[r²SCAN+rVV10] amorphous Si2N2O with 1.7 NH2, 3.4 OH and 3.4 NH per nm², reaction NH2* + N2H4 → NHNH2* + NH3 (surface group's replacement), 1.18 nm² supercell (remark: its edge-sharing tetrahedra may be unusually reactive; one patch of a glass that a learned potential made): length of the new Si-N bond in the product = 1.72 Å